Formula & Case & Functional & Remark & Areal density of O(film)–Ir(electrode) contacts [per nm²] & Minimum distance between O in the film and Ir in the electrode [Å] & Average O(film)–Ir(electrode) contact distance [Å] & Areal density of Hf(film)–Ir(electrode) contacts [per nm²] & Minimum distance between Hf in the film and Ir in the electrode [Å] & Average Hf(film)–Ir(electrode) contact distance [Å] \\
\hline
FE Hf0.5Zr0.5O2(111) (Pca2_1) between (111)-oriented iridium plates with no voltage across them & 6 cation planes thick, ordered alloy, fcc Ir strained to fit the film, abrupt single-domain model, polarization counted from cubic fluorite, with 1 O removed for each outermost cation at its top interface, polarized toward the top interface, at the interface that the polarization points away from & r2SCAN+rVV10 & not checked against measurements & 8.8 & 1.98 & 2.16 & 15.5 & 2.95 & 3.43 \\